DFT results

Q: What does r2SCAN+U give for the (110) surface of Sn2FeSbO8 [Cmmm]?
A: The surface energy is 1.4 J/m².

Q: What does DFT (r2SCAN) give for the (20-3) surface of Ti3ZnBi2Sr2O12 [C2]?
A: The surface energy is 1.0 J/m².

Q: What does DFT (r2SCAN) give for the (0001) surface of ScAl3O6 [R3]?
A: The surface energy is 1.7 J/m².

Task: estimate the DFT (r2SCAN) result for the (01-12) surface of KY2AgO4 [P-3m1].
Answer: surface energy 0.7 J/m²

Q: What does DFT (r2SCAN) give for the (01-12) surface of strontium magnesium nitride SrMg2N2 [P-3m1]?
A: The surface energy is 1.1 J/m².

Task: estimate the DFT (r2SCAN) result for the (10-2) surface of Mn2FeC [P21/c].
Answer: surface energy 1.9 J/m²

Q: What does r2SCAN+rVV10 give for the (210) surface of Cs3AsTe3 [C2/c]?
A: The surface energy is 0.2 J/m².

Task: estimate the DFT (r2SCAN) result for the (11-23) surface of MoO3 [R-3].
Answer: surface energy 0.5 J/m²